Computed values

Calculations on the Ta8Ru(0001) surface in R-3, no. 148 with r²SCAN+rVV10 yield a work function of 3.9 eV.